Calculated properties

r2SCAN run on Ag4Pd4Ge (space group I4/mmm) finished: density of states within about 0.2 eV of the Fermi level = 0.383 states/eV per atom
AM05 run on B2 ZnMn (space group Pm-3m), on the lattice of TaMn finished: density of states within about 0.2 eV of the Fermi level = 0.716 states/eV per atom, mean Fermi velocity = 3.145 10⁵ m/s, spin polarisation near the Fermi level = -16.41 %, largest spin moment on one atom = 3.067 μB; vs measured: unstrained Mn0.50Zn0.50 (alloy, β1, CsCl type, Pm-3m): ordered moment = 3.4 μB (for Mn, canted, total Mn moment, neutron diffraction)
r2SCAN run on Mg2GaSi (space group Amm2), -0.75% uniaxial strain along [100] finished: density of states within about 0.2 eV of the Fermi level = 0.165 states/eV per atom, mean Fermi velocity = 9.938 10⁵ m/s, energy relative to the unstrained cell = 0.419 meV/atom, uniaxial stress, positive in tension = -0.958 GPa
r2SCAN run on Sc3ZrN4 (space group Cmmm), on the lattice of Sc3TiN4 finished: density of states within about 0.2 eV of the Fermi level = 0.134 states/eV per atom
PBEsol+SOC run on Y2ZrAl6 (space group P6/mmm) finished: density of states within about 0.2 eV of the Fermi level = 0.329 states/eV per atom
HSE06 run on HfAg2Au (space group I4/mmm) finished: density of states within about 0.2 eV of the Fermi level = 0.426 states/eV per atom, mean Fermi velocity = 5.586 10⁵ m/s
SCAN run on MnP-type WP (space group Pnma), +4.5% biaxial strain in the (001) plane finished: density of states within about 0.2 eV of the Fermi level = 0.473 states/eV per atom
SCAN run on Sc2HfCu2 (space group P-3m1) finished: density of states within about 0.2 eV of the Fermi level = 0.914 states/eV per atom
rVV10 run on HfZr2Se3Te3 (space group P3m1) finished: density of states within about 0.2 eV of the Fermi level = 0.252 states/eV per atom, shear modulus (Hill average) = 19.70 GPa, Young's modulus (Hill average) = 48.86 GPa, elastic constant C11 = 81.75 GPa, elastic constant C12 = 18.10 GPa, elastic constant C13 = 13.10 GPa
r2SCAN run on Ge5Si2C (space group P3m1) finished: density of states within about 0.2 eV of the Fermi level = 0.061 states/eV per atom
r2SCAN run on SrZn2GeSi (space group I4mm) finished: density of states within about 0.2 eV of the Fermi level = 0.167 states/eV per atom, Drude plasma energy (mean over directions) = 3.848 eV, Drude plasma energy (in the basal plane) = 4.195 eV, Drude plasma energy (along c) = 3.040 eV, resistivity times mean free path, ρλ (mean over directions) = 29.02 10⁻¹⁶ Ω m², resistivity times mean free path, ρλ (in the basal plane) = 25.34 10⁻¹⁶ Ω m²
r2SCAN run on Zr4CN2O (space group P2/m), on the lattice of Ti4CN2O finished: density of states within about 0.2 eV of the Fermi level = 0.249 states/eV per atom
LDA run on TiF (space group R-3m), +1% biaxial strain in the (0001) plane (remark: doubtful: the average over energy may be far from the value at the Fermi level itself, and can even change the other way) finished: density of states within about 0.2 eV of the Fermi level = 0.360 states/eV per atom, mean Fermi velocity = 1.418 10⁵ m/s
r2SCAN run on V5Co (space group Cmmm) finished: density of states within about 0.2 eV of the Fermi level = 0.949 states/eV per atom
TASK run on Cd4SSeTe2 (space group R3m), at 3 GPa finished: density of states within about 0.2 eV of the Fermi level = 0.123 states/eV per atom
r2SCAN run on TaTiVSi6 (space group Fmm2) finished: density of states within about 0.2 eV of the Fermi level = 0.415 states/eV per atom